NaSbTe2 [R-3m], carriers: electrons; full matrix elements in PBEsol, on HSE06's bands; μ_e from full e–ph matrix elements: 410 cm²/Vs
Zr2NbSe [P4/nmm], spin-orbit: if heavy; r2SCAN; r2SCAN logarithmically averaged phonon energy ħω_log, with the spin-orbit coupling correction if any: 13.1 meV; London magnetic penetration depth of the defect-free crystal (r2SCAN plus any SOC correction): 71 nm; r2SCAN superconducting coherence length in the clean limit, including any spin-orbit correction: 56 nm; superconducting gap variation across the Fermi surface (r2SCAN, SOC-corrected where applicable): 49 %; λ_ep⟨(ħω)²⟩ in r²SCAN, including any correction for spin–orbit coupling: 178 meV²
gallium tantalate [Cmmm, orthorhombic], no spin; r2SCAN; volumetric mass density: 7.95 g/cc; cohesion energy: 6.31 eV per atom
Ca2CoVO6 [P21/c]; r2SCAN+U; average volume per atom: 10.2 Å³/atom
WMoTe4 [P-6m2], temperature: 900, bands: hse06, carriers: electrons, doping: 19; r2SCAN's bands fitted to HSE06's (with spin-orbit coupling); electronic band gap used (HSE06 hybrid functional, spin-orbit effects included): 0.94 eV
Be3Te5 [P42/nnm]; r2SCAN+rVV10; formation energy per atom: -0.29 eV per atom
Ti2SnO6 [P-31m], (10-11) surface; r2SCAN; surface energy γ: 0.95 J/m²
Ga2TeSe2 [Cc, monoclinic]; r2SCAN+rVV10; volumetric mass density: 5.23 g/cc; cohesion energy: 3.37 eV per atom
Ti2OTe2 [I4/mmm, tetragonal]; r2SCAN+D4; maximum local moment m_max: 0.49 μB; J_s: 0.00 T; ferromagnetic stabilization energy relative to the lowest competing magnetic order: -24 meV per magnetic atom
Pt3Te22 [Cm, monoclinic]; r2SCAN+rVV10; volumetric mass density: 7.48 g/cc; signed distance to the hull of all other phases (positive above): 98 meV atom⁻¹; cohesion energy: 2.96 eV per atom; density of states at the Fermi energy: 0.44 per eV per atom
zinc-blende mercuric telluride; Boltzmann transport at a constant relaxation time (r2SCAN's bands fitted to HSE06's, with spin-orbit coupling); peak thermoelectric power factor (PF) for holes at 300 K with a constant relaxation time of 10 fs: 3.8 μW/(cm K²); peak thermoelectric power factor (PF) for holes along the most favourable axis at 300 K with a constant relaxation time of 10 fs: 3.8 μW/(cm K²); undoped Seebeck coefficient at 300 K: -61 μV K⁻¹; conductivity effective mass at a hole concentration of 10²⁰ cm⁻³ and 300 K: 0.48 m_e; CRTA Seebeck coefficient α at a p-type carrier density of 10²⁰ cm⁻³ and 300 K: 78 μV K⁻¹; thermoelectric power factor (PF) anisotropy ratio, best/worst axis, with hole doping optimised for the best axis (T = 300 K): 1.0
PdMg6O8(311) surface [Fm-3m, cubic]; r2SCAN (remark: may be polar); surface energy γ: 2.16 J/m²
zinc-blende BePo [F-43m]; r2SCAN; bulk modulus K: 51 GPa
Mg2ZnAs2 [I41/acd]; r2SCAN; magnetic moment: 0.00 μB/atom
ZnGe3As2 [I-4m2, tetragonal]; HSE06; average volume per atom: 22.9 Å³/atom
SnAgIr2Zr2ScSb2 [Imm2, orthorhombic]; HSEsol; average volume per atom: 20.9 Å³/atom
SnCdAg2Se4 [Pc, monoclinic]; r2SCAN; volumetric mass density: 5.64 g/cc; signed distance to the hull of all other phases (positive above): -12 meV atom⁻¹; cohesion energy: 2.94 eV per atom [lab value: SnCdAg2Se4 (orthorhombic, Cmc21): density = 5.821 g/cm³ (X-ray density)]
In2Zn4As3I5 [Cmm2, orthorhombic]; HSE06; assured n-type complexity factor calculated with the HSE06 hybrid functional: 1; assured electron density-of-states effective mass (HSE06): 0.19 m_e; min[E_CB2(k) − E_CB1(k)] for k near the CBM (HSE06, up to 5 eV): 0.29 eV; average effective mass of the heavier carrier (HSE06): 0.70 m_e
TaLuNaRb3O6 [C2, monoclinic]; r2SCANh, of the electrons alone, at long wavelengths; optical anisotropy Δn: 0.041; real part of the refractive index: 1.828
HfBi2O4S [P4/mmm, tetragonal]; QSGW with the vertex; vertex-corrected QSGW band gap: 2.06 eV; vertex-corrected QSGW direct band gap: 2.56 eV
Pt2IrTeSe5 [Pnma]; r2SCAN; formation energy per atom: -0.42 eV per atom
CuCo9Cs5As10 [P-1, triclinic]; r2SCAN; formation energy per atom: -0.35 eV per atom
Sn2Pt2SeS [P21, monoclinic]; HSE06; computed energy gap: 0.77 eV
NiFeB2 [Pmc21, orthorhombic]; revTPSS (remark: the magnetic order is undecided); magnetic moment: 0.00 μB/atom
Tc2NbGe(210) surface [Fm-3m, cubic]; r2SCAN; surface energy γ: 2.52 J/m²
anti-rutile dititanium nitride(310) surface; r2SCAN; surface energy γ: 2.61 J/m²
GaBi2O5 [Cmc21, orthorhombic]; r2SCAN+rVV10; magnetic moment: 0.12 μB/atom
Li2Ca7Mg12P12S2 [P3m1], gap: G0W0, wavelength: 589, thickness: 500; r2SCAN; computed Kane energy parameter of the lowest vertical band-to-band transition: 0.00 eV
nickel germanide [P63/mmc, hexagonal]; r2SCAN; bulk modulus K: 155 GPa
Na5Pr4Ge4O16F [I-4]; HSE06 (remark: 4f levels left out); computed energy gap: 5.57 eV
BaGeN2 [Cmce, orthorhombic]; HSE06; computed direct band gap: 3.41 eV
SnZnK2 [Cmcm, orthorhombic], temperature: 300; r2SCAN; highest principal lattice thermal conductivity (LTC) at 300 K from an r2SCAN phonon BTE calculation: 0.97 W/m·K; direction-averaged phonon thermal conductivity of the isotopically pure crystal at 300 K from the Boltzmann transport equation with r2SCAN: 0.85 W/m·K; relative weight of four-phonon processes in the scattering of heat-conducting phonons at 300 K (r2SCAN Boltzmann transport): 13.0 %; cutoff MFP giving half of the total lattice thermal conductivity at 300 K by the BTE with the r2SCAN meta-GGA: 12.0 nm; aa component of the lattice thermal conductivity tensor at 300 K (BTE with r2SCAN force constants): 0.77 W/m·K; component of the lattice thermal conductivity tensor along b at 300 K (DFT-r2SCAN, BTE): 0.79 W/m·K